Q: What does rVV10 give for SnGeBi$_4$Te$_8$ [C2/m]?
A: The ΔE$_f$ is -0.2 eV per atom.

Task: estimate the GGA-PBE result for a two-dimensional structure of PtPdSe$_2$S$_2$ (+1% uniaxial strain along the shortest lattice vector).
Answer: in-plane strain perpendicular to the loading direction -0.042 %